Calculated properties

(10-10) Ti$_{2}$Cu$_{3}$Si surface (#194), 12.6 Å thick film by DFT-PBEsol => surface energy 2.1 J/m²
(110) Hf$_{4}$RhCu surface (#123), 9.0 Å thick film by WC (remark: doubtful: it includes the strain energy of another functional's geometry) => surface energy 2.1 J/m²
Ca2YZn3 (P4/mmm), (110) surface, 5.0 Å film by DFT-PBEsol => surface energy 0.9 J/m²
(010) In$_{2}$Al$_{3}$P$_{4}$Sb surface (#8), 6.1 Å thick film by r2SCAN+SOC (remark: doubtful: it includes the strain energy of another functional's geometry) => surface energy 0.8 J/m²
(100) UAsTe surface (#129), 10.2 Å thick film by PBEsol+SOC => surface energy 1.1 J/m²
(100) PtAl$_{3}$ surface (#62), 13.7 Å thick film by MACE-MPA-0 (machine-learned potential) => surface energy 1.4 J/m²
(10-10) MgCu$_{5}$ surface (#155), 3.9 Å thick film by DFT-PBEsol => surface energy 1.6 J/m²
(100) CaPdBN surface (#129), 9.3 Å thick film by r2SCAN+SOC (remark: doubtful: it includes the strain energy of another functional's geometry) => surface energy 1.3 J/m²
(001) β-plumbic oxide surface, 6.8 Å thick film by optPBE-vdW (remark: doubtful: it includes the strain energy of another functional's geometry) => surface energy 1.2 J/m²
(010) double perovskite LiLa$_{2}$SbO$_{6}$ surface, 11.5 Å thick film by optPBE-vdW (remark: doubtful: it includes the strain energy of another functional's geometry) => surface energy 1.3 J/m²
CdZn4Se4Te (I-4m2), (100) surface, 6.2 Å film by PET-OMAD-S (machine-learned potential) => surface energy 0.4 J/m²
CeO (Fm-3m), (001) surface, 7.4 Å film by DFT-PBEsol => surface energy 1.3 J/m²
PtPb2 (I4/mcm), (100) surface, 7.0 Å film by r2SCAN+SOC => surface energy 0.2 J/m²
Mg5Y (P4/mmm), (101) surface, 10.0 Å film by HISS (remark: doubtful: it includes the strain energy of another functional's geometry) => surface energy 0.9 J/m²
(001) perovskite YRuO$_{3}$ surface, 5.1 Å thick film by DFT (r2SCAN) => surface energy 1.4 J/m²
(100) CaRhBi$_{2}$ surface (#129), 9.0 Å thick film by DFT-PBEsol => surface energy 0.6 J/m²
(110) SrAg$_{2}$Te$_{2}$ surface (#15), 9.7 Å thick film by SevenNet-0 (machine-learned potential) => surface energy 0.3 J/m²
(110) MoCu surface (#123), 7.2 Å thick film by PET-OMAD-S (machine-learned potential) => surface energy 2.3 J/m²
TaNbC2 (I41/amd), (101) surface, 11.9 Å film by PET-OMAD-S (machine-learned potential) => surface energy 2.4 J/m²
(100) Pt$_{8}$Al surface (#139), 4.1 Å thick film by hybrid DFT (HSE06) (remark: doubtful: it includes the strain energy of another functional's geometry) => surface energy 2.3 J/m²
(100) Ba$_{3}$Sr$_{2}$Ca surface (#65), 9.9 Å thick film by DFT (r2SCAN) => surface energy 0.4 J/m²
(10-10) Sc$_{3}$FeIn$_{3}$Ge$_{2}$ surface (#189), 12.2 Å thick film by DFT (r2SCAN) (remark: doubtful: it includes the strain energy of another functional's geometry) => surface energy 1.1 J/m²
wurtsalt ZnZrN2 (P3m1), (11-20) surface, 8.2 Å film by HISS (remark: doubtful: it includes the strain energy of another functional's geometry) => surface energy 1.7 J/m²
(11-20) SrPtSb surface (#187), 6.8 Å thick film by r2SCAN+SOC (remark: doubtful: it includes the strain energy of another functional's geometry) => surface energy 1.0 J/m²